Simulation summary

| Formula | Space group | Case | Functional | Remark | Result | expt. |
|---|---|---|---|---|---|---|
| Sc5GeTe5 | P-1 | I(Te) defect (site 3 of 3), 1 out of 15 | hybrid DFT (HSE06) | - | average DOS within approximately ±0.4 eV of the Fermi level 0.288 states/eV per atom | - |
| AuAsTe4 | C2/m | (010) surface, 6.3 Å film | r²SCAN+SOC | - | CBM depth below vacuum 4.93 eV | - |
| MgGaAlSe2STe | P1 | - | rev-vdW-DF2 | - | volume 26.2 Å3/atom | - |
| chalcopyrite ZGP | I-42d | - | hybrid DFT (HSE06) | - | computed widest band gap in the vicinity of the Fermi level 1.933 eV; computed E_gap (HOMO-LUMO) 1.933 eV | band gap = 2.2 eV (chalcopyrite, 298 K) |
| In6AlP6As | R3m | neutral V(P) defect (site 2 of 6), 42-site supercell, all Δμ = 0 relative to the elemental phases | SevenNet-l3i5 (machine-learned potential) | - | formation enthalpy 1.86 eV | - |
| AgBrCl | Cm | 2D sheet, 3 layers thick | DFT (r2SCAN) | doubtful | electron work function 6.53 eV | - |
| Fe2PtPdNi2 (1 0 1) | P4/mmm | t_film = 5.1 Å | DFT (r2SCAN) | - | average DOS within approximately ±0.2 eV of the Fermi level 0.703 states/eV per atom; spin polarisation in the vicinity of the Fermi level -50.23 %; largest atomic spin magnetic moment 3.222 μB | - |
| LiZnCl3 | Cmc21 | 2D sheet, 2 layers thick | HSE06+D3(BJ) | - | computed band-gap energy 6.13 eV | - |